compound  system  method  remark  result
polar Pca2₁ Hf0.5Zr0.5O2 containing La on 6.25% of cation sites together with compensating O-site vacancies on 1.56% of O sites  coherent with the (111) plane of the polar phase at +2% biaxial strain, in its own most stable orientation, one SQS supercell (Hf15Zr15La2O63)  r2SCAN+rVV10  -  ECN(La) 6.6; mean bond length around La 2.411 Å; ECN(Hf) 6.6; mean bond length around Hf 2.142 Å; ECN(Zr) 6.4; mean bond length around Zr 2.148 Å
t-HfO2 (space group P42/nmc) co-doped with 3.12% La and 3.12% Gd on cation sites plus 1.56% compensating V_O per O site  relaxed lattice parameters and positions (zero stress), one Hf30LaGdO63 SQS, no configurational averaging  r2SCAN+rVV10  the tetragonal cell is distorted, and is tetragonal only on average  ECN(La) 7.9; mean bond length around La 2.484 Å; ECN(Hf) 6.6; mean bond length around Hf 2.132 Å; ECN(Gd) 7.9; mean bond length around Gd 2.339 Å